Calculated properties

1. HfSi2C3 (P3m1), Al_Si (site 4 of 4), with 25% aluminum: TASK (remark: doubtful) net spin moment of the cell 0.094 μB, largest spin moment on one atom 0.030 μB
2. FrCuO2 (Cmcm): r2SCAN+D4 (remark: doubtful) hole mass (harmonic mean over directions) 3.285 m_e
3. Al10Ge2O19 (Cmc21), P_O (site 15 of 15), sublattice concentration 1/38: SCAN+rVV10 net spin moment of the cell 1 μB, largest spin moment on one atom 0.347 μB
4. Ba2GaNbO6 (P4/mmm), V_O (q = 0) (next to 2 Ga), periodic cell with 30 atoms: PBEsol calculated widest gap near the Fermi level 1.464 eV, calculated gap between filled and empty levels 0.000 eV
5. Pt4PdAu (P4/mmm), (110)-oriented surface, slab thickness = 7.9 Å: PET-MAD-S 1.6 (machine-learned potential) surface energy 1.78 J/m2
6. LaRuPd2Al4 (R-3m), Al_La (q = 0), periodic cell with 32 atoms: HSE06 density of states within about 0.4 eV of the Fermi level 0.342 states/eV per atom
7. Pb3Se2Te (P2/m): SCAN (remark: doubtful: it includes the strain energy of another functional's geometry) formation energy -0.52 eV/atom
8. Sc4GeSe3 (I4/mmm): r²SCAN density of states within about 0.4 eV of the Fermi level 0.411 states/eV per atom
9. Sb4SeTe5 (Cm), S substituting for Te (site 3 of 5), 1 in 15: PBE0-1/3 calculated widest gap near the Fermi level 1.243 eV, calculated gap between filled and empty levels 1.243 eV
10. Y2Pt3Cu (P63/mmc), (10-10)-oriented surface, slab thickness = 9.4 Å: HISS work function 3.43 eV
11. Mg3Ir2PtIn3 (P-62m): TM density of states within about 0.2 eV of the Fermi level 0.435 states/eV per atom
12. Fe2Ir5Ni2, (001)-oriented slab, ~11 Å thick, indexed on the ordered crystal's axes: rev-vdW-DF2 (remark: not the ground state) work function 5.33 eV